{"formula": "a-SiO2 (4.1 OH/nm²)", "case": "band of the Hf-N stretch of N bonded to two C and Hf (mixed with the rock of CH3 bonded to C; skeletal bend at N bonded to two C and Hf; the higher in wavenumber of 2 such; one mode per cell) at the reacting site before the step O-H* + O-Hf(NEtMe)3* → (O)2Hf(NEtMe)2* + HNEtMe (earlier: Hf(NEtMe)4 binds at O-H and loses NEtMe as HNEtMe), supercell cross-section 1.5 nm²", "xc": "GGA-PBEsol", "remark": "not checked against measurements; one small patch, and a learned potential made the glass", "infrared intensity (per cell, field normal to the surface) [km/mol]": 15}
{"formula": "an O vacancy near the interface of SiO2 on the polar faces of 4H-SiC", "case": "5.2 Å into the amorphous SiO2 from interface 1, the Si face, (0001), of 4H-SiC against SiO2, total charge 0, reaction: Si-Si + HF → Si-F + H-Si", "xc": "HISS + transition-state theory with a kT/h prefactor", "remark": "one path at one site in one model; not checked against measurements", "log10 of the zero-point-corrected forward rate per second (at 125 °C)": -6.0, "log10 of the zero-point-corrected forward rate per second (at 400 °C)": 1.9, "log10 of the zero-point-corrected reverse rate per second (at 125 °C)": -40.0, "log10 of the zero-point-corrected reverse rate per second (at 400 °C)": -18.2}
{"formula": "amorphous InGaZnO4 generated with a cooling rate of 3 K/ps", "case": "O atom (of a hydroxyl; neighbours Zn at 1.97 Å (which has 4 O), In at 2.12 Å (6 O); H at 0.971 Å; 0.97 Å from the defect) at interstitial H (charge +1; as a hydroxyl; nearest metals Zn at 2.4 Å, In at 2.7 Å, Zn at 2.9 Å, Ga at 3.0 Å and Zn at 3.0 Å), broadening of 1 eV, energy axis shifted so the ZnO peak matches experiment", "xc": "LAK with a full core hole on r2SCAN geometries", "remark": "such values missed their lab check; a learned potential made the glass; includes a lasting rearrangement of the glass", "onset of the O K-edge absorption (where the cross-section reaches 0.25 Mb) [eV]": 533.43, "centroid of the O K-edge absorption (over 528 to 548 eV) [eV]": 539.32, "peak energy of the O K-edge absorption (1st of 3 peaks) [eV]": 535.7, "peak energy of the O K-edge absorption (2nd of 3 peaks) [eV]": 539.1, "peak energy of the O K-edge absorption (3rd of 3 peaks) [eV]": 546.8}
{"formula": "gaseous Ga(acac)", "case": "name: (acetylacetonato)gallium", "xc": "PBE0-D3(BJ)//ωB97X-D3(BJ)", "remark": "not checked against measurements", "vertical ionization energy [eV]": 8.44, "adiabatic ionization energy [eV]": 7.82, "adiabatic electron affinity [eV]": 0.29, "anion vertical detachment energy [eV]": 0.65}